With HSE06, we obtain for Fe [Fm$\bar{3}$m] an electronic density of states near the Fermi level (within about 0.2 eV) of 0.458 states/eV per atom and a spin polarisation in the vicinity of the Fermi level of -60.51 %.
With PBEsol, we obtain for the (100) surface plane of Ru$_{2}$LaGeN [Cmcm] (3.9 Å film) an electronic density of states near the Fermi level (within about 0.2 eV) of 0.641 states/eV per atom.
With BEEF-vdW, we obtain for FeCo2Ni [R3m] an electronic density of states near the Fermi level (within about 0.2 eV) of 0.936 states/eV per atom, a mean Fermi speed of 2.991 10⁵ m/s, a spin polarisation in the vicinity of the Fermi level of -66.20 % and a max. atomic spin moment m$_{s}$ of 2.477 μB.
Calculations on the (101) surface of WNi3Zn2 [P4/mmm] (7.7 Å film) with r2SCAN+SOC yield an electronic density of states near the Fermi level (within about 0.2 eV) of 0.593 states/eV per atom.